First-principles data

With r2SCAN, we obtain for a Zn atom (bonded to 4 O at 1.87 to 2.31 Å) in amorphous InGaZnO4 of low density (5.53 g/cm³) (defect-free, quenched sample 2) (remark: such values missed their lab check; a learned potential made the glass) a nuclear quadrupole coupling constant C_Q of ⁶⁷Zn of 42.3 MHz and a quadrupolar asymmetry parameter η_Q of 0.79.